Computed values

Formula & System & Method & Remark & Result \\
\hline
isolated O$_{2}$ molecule on defect-free, free-standing hexagonal bilayer SiO$_{2}$ & - & RPBE-D3(0) on r²SCAN+rVV10 geometries & r2SCAN+rVV10 missed its lab check on the few such cases measured; partly strain, at r2SCAN+rVV10's lattice constant & permeation transition-state energy relative to the gas phase 0.617 eV; penetration barrier relative to the physisorption minimum 0.72 eV; energy needed to climb from the intrapore minimum to the highest point on the way through 0.55 eV \\
one Xe atom on free-standing graphene with a six-atom hole (one ring) whose 6 rim atoms are replaced by N & - & RPBE-D3(0) on r²SCAN+rVV10 geometries & r2SCAN+rVV10 missed its lab check on the few such cases measured; partly strain, at r2SCAN+rVV10's lattice constant & permeation transition-state energy relative to the gas phase 2.45 eV; penetration barrier relative to the physisorption minimum 2.65 eV \\
one H2O molecule on free-standing monolayer h-BN with a ten-atom hole (two fused rings) whose 8 rim atoms each carry one H & the relaxed defect's two sides differ, and one is called the upper & RPBE-D3(0) on r²SCAN+rVV10 geometries & r2SCAN+rVV10 missed its lab check on the few such cases measured; the molecule can also react with the sheet; partly strain, at r2SCAN+rVV10's lattice constant; only a gas that has settled in a well meets a barrier & permeation transition-state energy relative to the gas phase -0.306 eV \\
one H2 molecule on free-standing graphene with a divacancy whose 4 rim atoms are replaced by O & - & rev-vdW-DF2 on r²SCAN+rVV10 geometries & r2SCAN+rVV10 missed its lab check on the few such cases measured; partly strain, at r2SCAN+rVV10's lattice constant & permeation transition-state energy relative to the gas phase 2.16 eV; penetration barrier relative to the physisorption minimum 2.23 eV \\
one Xe atom on free-standing monolayer h-BN with a six-atom hole (one ring) whose 6 rim atoms each carry one H & - & RPBE-D3(0) on r²SCAN+rVV10 geometries & r2SCAN+rVV10 missed its lab check on the few such cases measured; partly strain, at r2SCAN+rVV10's lattice constant & permeation transition-state energy relative to the gas phase 2.54 eV; penetration barrier relative to the physisorption minimum 2.69 eV \\
one He atom on free-standing graphene with a divacancy & - & HSE06-D3(BJ) on r²SCAN+rVV10 geometries & r2SCAN+rVV10 missed its lab check on the few such cases measured; partly strain, at r2SCAN+rVV10's lattice constant & permeation transition-state energy relative to the gas phase 2.96 eV; penetration barrier relative to the physisorption minimum 2.98 eV \\
atomic neon (one atom) on freestanding 1L 1H-WS$_{2}$ with one vacancy in the top S sublayer & - & r²SCAN+rVV10 & r2SCAN+rVV10 missed its lab check on the few such cases measured & permeation transition-state energy relative to the gas phase 9.16 eV; adsorption energy (in its physisorption well on the upper side, negative if bound) -0.088 eV; barrier to pass through the sheet from its physisorption well on the upper side 9.25 eV \\
one H2O molecule on free-standing monolayer 1H-WSe2 with two Se vacancies, one in each face and as close as they can be & - & rev-vdW-DF2 on r²SCAN+rVV10 geometries & r2SCAN+rVV10 missed its lab check on the few such cases measured; one such state, which may not be the lowest & energy relative to the free gas (dissociated and chemisorbed) -2.17 eV \\
one Ne atom on free-standing pristine monolayer 1T-PtSe2 & - & r²SCAN+rVV10 & r2SCAN+rVV10 missed its lab check on the few such cases measured; bonds of the sheet break open; may not be converged & permeation transition-state energy relative to the gas phase 5.59 eV; penetration barrier relative to the physisorption minimum 5.64 eV \\